Calculated properties

Task: estimate the DFT (r2SCAN) result for Al₃Cu₂Ru (P4/mmm, no. 123).
Answer: width of hyperbolic range 0.00 eV and mean interband ε2 from 800 to 2500 nm 27

Task: estimate the DFT (r2SCAN) result for Ni₂PrSb₂ (I4/mmm, no. 139).
Answer: width of hyperbolic range 0.00 eV and mean interband ε2 from 800 to 2500 nm 26

Task: estimate the DFT (r2SCAN) result for La4Mg3 (I4/mmm).
Answer: width of hyperbolic range 0.00 eV and mean interband ε2 from 800 to 2500 nm 47

Task: estimate the DFT (r2SCAN) result for AlCu₈Si₂ (Immm, no. 71).
Answer: width of hyperbolic range 0.00 eV and mean interband ε2 from 800 to 2500 nm 39

Q: What does DFT (r2SCAN) give for Bi₃In₁₂Zn (P4/mmm, no. 123)?
A: The width of hyperbolic range is 0.00 eV and the mean interband ε2 from 800 to 2500 nm is 91.

Q: What does DFT (r2SCAN) give for Mg3Pd2AgIn3 (P-62m)?
A: The width of hyperbolic range is 0.00 eV and the mean interband ε2 from 800 to 2500 nm is 48.

Task: estimate the DFT (r2SCAN) result for YPt5Sn2 (Immm).
Answer: width of hyperbolic range 0.00 eV and mean interband ε2 from 800 to 2500 nm 33

Task: estimate the DFT (r2SCAN) result for InMg₈Ni₂ (C2/m, no. 12).
Answer: width of hyperbolic range 0.00 eV and mean interband ε2 from 800 to 2500 nm 52

Task: estimate the DFT (r2SCAN) result for BiIn₄Sn (Pmmn, no. 59).
Answer: width of hyperbolic range 0.00 eV and mean interband ε2 from 800 to 2500 nm 90

Task: estimate the DFT (r2SCAN) result for Ag5GaAl2 (Immm).
Answer: width of hyperbolic range 0.00 eV and mean interband ε2 from 800 to 2500 nm 52

Task: estimate the DFT (r2SCAN) result for S₇Tb₅ (C2/m, no. 12).
Answer: width of hyperbolic range 0.61 eV and mean interband ε2 from 800 to 2500 nm 3.3

Task: estimate the r2SCAN+rVV10 result for AgTeY₂ (Cmcm, no. 63).
Answer: width of hyperbolic range 0.00 eV and mean interband ε2 from 800 to 2500 nm 27

Task: estimate the DFT (r2SCAN) result for Mg4Pt2InSi (P-6m2).
Answer: width of hyperbolic range 0.24 eV and mean interband ε2 from 800 to 2500 nm 18

Q: What does DFT (r2SCAN) give for NbO₂ (I4₁/amd, no. 141)?
A: The width of hyperbolic range is 1.16 eV and the mean interband ε2 from 800 to 2500 nm is 1.6.

Q: What does DFT (r2SCAN) give for MgPd₂Zn₂ (P4/mbm, no. 127)?
A: The width of hyperbolic range is 0.00 eV and the mean interband ε2 from 800 to 2500 nm is 22.

Task: estimate the DFT (r2SCAN) result for TiFe6Ge (P4/mmm).
Answer: width of hyperbolic range 0.00 eV and mean interband ε2 from 800 to 2500 nm 43

Task: estimate the DFT (r2SCAN) result for Ca₂Ir₃RhSn₄ (P4̄m2, no. 115).
Answer: width of hyperbolic range 0.00 eV and mean interband ε2 from 800 to 2500 nm 43

Q: What does DFT (r2SCAN) give for Zr6P5 (C2/m)?
A: The width of hyperbolic range is 0.00 eV and the mean interband ε2 from 800 to 2500 nm is 40.

Task: estimate the DFT (r2SCAN) result for Cu₅Zn₃ (P4/mmm, no. 123).
Answer: width of hyperbolic range 0.00 eV and mean interband ε2 from 800 to 2500 nm 9.3

Task: estimate the DFT (r2SCAN) result for Pd6SnSb (P4/mmm).
Answer: width of hyperbolic range 0.00 eV and mean interband ε2 from 800 to 2500 nm 33

Q: What does DFT (r2SCAN) give for IrMo₂Ta₃ (P4/mmm, no. 123)?
A: The width of hyperbolic range is 0.00 eV and the mean interband ε2 from 800 to 2500 nm is 52.

Task: estimate the DFT (r2SCAN) result for B₄HfSc (Immm, no. 71).
Answer: width of hyperbolic range 0.00 eV and mean interband ε2 from 800 to 2500 nm 9.3

Task: estimate the DFT (r2SCAN) result for Ga₂InIr₅Y₂ (P4/mbm, no. 127).
Answer: width of hyperbolic range 0.00 eV and mean interband ε2 from 800 to 2500 nm 38

Q: What does DFT (r2SCAN) give for Nb₂RuTa₂ (I4/mmm, no. 139)?
A: The width of hyperbolic range is 0.00 eV and the mean interband ε2 from 800 to 2500 nm is 52.

Task: estimate the DFT (r2SCAN) result for Ag₄AlZn₂ (Cmmm, no. 65).
Answer: width of hyperbolic range 0.00 eV and mean interband ε2 from 800 to 2500 nm 37

Task: estimate the DFT (r2SCAN) result for Ca₃SrZn₂ (P4mm, no. 99).
Answer: width of hyperbolic range 0.00 eV and mean interband ε2 from 800 to 2500 nm 25

Task: estimate the DFT (r2SCAN) result for GeInPt₂ (Pmmn, no. 59).
Answer: width of hyperbolic range 0.29 eV and mean interband ε2 from 800 to 2500 nm 25

Task: estimate the DFT (r2SCAN) result for MgSrZn₁₀ (Pmmm, no. 47).
Answer: width of hyperbolic range 0.00 eV and mean interband ε2 from 800 to 2500 nm 49

Task: estimate the DFT (r2SCAN) result for CuSb (P6₃/mmc, no. 194).
Answer: width of hyperbolic range 0.00 eV and mean interband ε2 from 800 to 2500 nm 47

Task: estimate the DFT (r2SCAN) result for NbFe9Al2 (P4/mmm).
Answer: width of hyperbolic range 0.00 eV and mean interband ε2 from 800 to 2500 nm 51

Task: estimate the DFT (r2SCAN) result for Ca₂Cu₁₅Zn₂ (R3̄m, no. 166).
Answer: width of hyperbolic range 0.00 eV and mean interband ε2 from 800 to 2500 nm 42

Q: What does DFT (r2SCAN) give for BaHg2 (P6/mmm)?
A: The width of hyperbolic range is 0.00 eV and the mean interband ε2 from 800 to 2500 nm is 29.